Computed values

surface V_Si on LaSi2(101) (ThSi2 prototype, Si termination) (lowest-energy surface reconstruction found within the (1×1) cell) was studied in PBEsol + transition-state theory with r2SCAN vibrations (remark: the same calculation in r2SCAN missed its lab check on pure metals' adatoms; this form of the face wouldn't be stable in equilibrium), where its log10 of the [010]-direction defect diffusion coefficient in cm²/s at 300 °C equals -8.7, its log10 [δ_sD_s (cm³/s)] along [010], 100 °C, stoichiometric compound equals -23.7, its log10 [δ_sD_s (cm³/s)] along [010], 300 °C, stoichiometric compound equals -19.4 and its log10 [δ_sD_s (cm³/s)] along [010], 400 °C, stoichiometric compound equals -18.1.

the silicon vacancy defect on the (112) surface (Si termination) of C11b-structured MoSi2 (lowest-energy surface reconstruction found within the (1×1) cell) was studied in r2SCAN + transition-state theory with r2SCAN vibrations (remark: this method missed its lab check on pure metals' adatoms; may depend on the cell's size; this form of the face wouldn't be stable in equilibrium), where its log₁₀(D⊥ / cm² s⁻¹) of the defect at 300 °C, perpendicular to [11-1] equals -4.6.